DFT (PBEsol) run on α-cristobalite SiO₂(101) slab bearing 4.9 single silanols (≡Si-OH) per square nanometer of surface, band of the skeletal bend at CH bonded to two C and Ru (mixed with the antisymmetric Ru-C stretch of CH bonded to two C and Ru; the lower in wavenumber of 2 such; 2 modes per cell) at the reacting site before the step O-Ru(C5H5)* + H2O + H2O → O-Ru(OH)* + CpH + H2O (earlier: RuCp2 binds at O-H and loses Cp as CpH), simulation cell of 1.6 nm² (remark: such values missed their lab check in r2SCAN+rVV10) finished: intensity-weighted ⟨ν̃_harm⟩ = 567 cm^-1
DFT (PBEsol) run on otherwise H-passivated (110) surface of Si, band of the P-H stretch of PH2 bonded to Ge (2 modes per cell) at the reacting site after the step PH3(g) → PH2* + H* (at two bonded surface atoms (bare Ge and bare Ge)), simulation cell of 1.3 nm² (remark: the product may have lower forms) finished: intensity-weighted ⟨ν̃_harm⟩ = 2297 cm^-1
DFT (PBEsol) run on diamond-cubic Ge [Fd3̄m], Si_{Ge}-Ga_{Ge} complex, at the measured lattice, charge -1, C3v symmetry, local vibrational mode: the highest of 2, mainly a stretch of Ga-Si finished: ω_harm (64-site cell, 1 k-point) = 385 cm^-1
HSE06 at r2SCAN's lattice run on monoclinic HfO2 [P21/c], La on Hf's site next to interstitial H, charge -2, C1 symmetry, local vibrational mode: the 3rd highest of 3 finished: ω_harm (96-site cell, 1 k-point) = 980 cm^-1
rev-vdW-DF2 run on clean Mo(110), band of the rock of CH3 bonded to Ga and Mo (the higher in wavenumber of 2 such; one mode per cell) at the reacting site after the step GaMe3 → GaMe2* + Me*, simulation cell of 1.1 nm² (remark: such values missed their lab check in r2SCAN+rVV10; the product may have lower forms) finished: harmonic wavenumber = 653 cm^-1
rev-vdW-DF2 run on hydroxylated α-Al₂O₃(0001) slab bearing 15.3 bridging OH per square nanometer of surface, band of the rock of CH3 bonded to N (the 3rd highest in wavenumber of 3 such; 2 modes per cell) at the reacting site before the step O-H* + O-SiMe2(NMe2)* → (O)2SiMe2* + HNMe2 (earlier: SiMe2(NMe2)2 binds at O-H and loses NMe2 as HNMe2), simulation cell of 1.4 nm² (remark: such values missed their lab check in r2SCAN+rVV10) finished: intensity-weighted ⟨ν̃_harm⟩ = 1062 cm^-1
PBEsol at r2SCAN's lattice run on wurtzite GaN [P63mc], Ge on Ga's site next to interstitial N, charge +1, C1 but nearly Cs symmetry, local vibrational mode: the highest of 4, mainly a stretch of N-N finished: harmonic wavenumber = 1280 cm^-1
RPBE at r2SCAN's lattice run on hexagonal La₂O₃, Oᵢ-Hf_{La} complex, charge -1, C3 but nearly C3v symmetry, local vibrational mode: the highest of 4, an asymmetric Hf-O-O stretch (remark: its lab check passed, but had no case like this; the structure may be metastable in r2SCAN) finished: harmonic wavenumber = 729 cm^-1
DFT (PBEsol) run on clean Ir(111), band of the bend of IrH bonded to 9 Ir (the lower in wavenumber of 2 such; one mode per cell) at the reacting site after the step Pt(MeCp)Me3 → C9H15Pt* + H* (Pt(MeCp)Me3 dissociates at a C-H bond of the ring's methyl), simulation cell of 1.0 nm² (remark: such values missed their lab check in r2SCAN+rVV10; the product may have lower forms) finished: harmonic wavenumber = 374 cm^-1
PBEsol at r2SCAN's lattice run on cubic Y2O3 [Ia-3], Al on Y's site next to Ge on Y's site, charge -1, C1 symmetry, local vibrational mode: the 2nd highest of 3 found about its light atoms, mainly a stretch of O-Al (remark: its lab check passed, but had no case like this) finished: harmonic wavenumber = 626 cm^-1
rev-vdW-DF2 run on clean Ru(0001), band of the bend of CH bonded to two C and Ru (the 5th highest in wavenumber of 7 such; one mode per cell) at the reacting site after the step C5H5* → C5H4* + H* (earlier: Cp is adsorbed alone), simulation cell of 1.0 nm² (remark: such values missed their lab check in r2SCAN+rVV10; the product may have lower forms) finished: harmonic wavenumber = 847 cm^-1
rev-vdW-DF2 run on β-Si3N4(0001) with 6.0 NH2 and 6.0 NH per nm², band of the Ru-N stretch of NH bonded to Ru and Si (mixed with the skeletal bend at Si bonded to four N; one mode per cell) at the reacting site after the step N-H* + Ru(EtCp)(dmpd) → N-Ru(EtCp)* + Hdmpd (dmpd = 2,4-dimethylpentadienyl), 1.5 nm² cell (remark: such values missed their lab check in r2SCAN+rVV10; the product may have lower forms; less sure, as it couples to atoms that were held) finished: harmonic wavenumber = 663 cm^-1
DFT (r2SCAN) run on 4H-SiC, Ga_{Si}-B_{Si} complex, 4H polytype, charge 0, C1 symmetry, local vibrational mode: the 2nd highest of 2, mostly of atoms other than the defect's B, in a phonon gap (remark: its lab check passed, but had no case like this) finished: harmonic wavenumber = 691 cm^-1, harmonic LVM frequency for ¹⁰B instead of ¹¹B at the defect B site = 693 cm^-1
rev-vdW-DF2 run on clean Al(111), band of the Mo-F stretch of F bonded to Al and Mo (mixed with the Al-F stretch of F bonded to Al and Mo; the highest in wavenumber of 3 such; one mode per cell) at the reacting site after the step MoF6 → MoF5* + F*, simulation cell of 1.1 nm² (remark: such values missed their lab check in r2SCAN+rVV10; the product may have lower forms) finished: harmonic wavenumber = 370 cm^-1
PBEsol at r2SCAN's lattice run on tetragonal SrTiO₃ [I4/mcm], Hᵢ-Va_{O} complex, charge +1, Cs but nearly C2v symmetry, local vibrational mode: the 3rd highest of 3, a bend or wag of H across its bonds to Ti and Ti (remark: the perfect host has unstable modes in r2SCAN; the H fills the vacancy; may lie within the host's longitudinal optical band) finished: ω_harm (70-site cell, 1 k-point) = 820 cm^-1
r2SCAN+rVV10 run on bare amorphous InGaZnO₄, band of the antisymmetric deformation of CH3 bonded to Ga (2 modes per cell) at the reacting site after the step AlMe2* → AlMe* + Me* (earlier: AlMe3 monomer dissociates at its bond to Me), simulation cell of 1.2 nm² (remark: such values missed their lab check in r2SCAN+rVV10; one small patch, and a learned potential made the glass; the product may have lower forms) finished: intensity-weighted ⟨ν̃_harm⟩ = 1442 cm^-1, ω_harm (D in place of H) = 1041 cm^-1